Calculated properties

[r²SCAN] interstitial C at the coincidence interface of Si-terminated CoSi2(111) with bcc Ta(110), one solute atom per 1.22 nm², matched at 5:8 surface cells, rotated by 24.7°, Ta strained by 0.5% and -1.5% (remark: not checked against measurements; an idealized interface, with no sites tried inside the Ta; it's nearly two separate defects in one place; on the faces it's nearly two separate defects; the conductor would break within itself first): free-surface segregation energy from its most stable form, which pushes one Co off its site into an interstice, in bulk CoSi2 (negative if bound) (solute on the Ta fracture surface) = -3.77 eV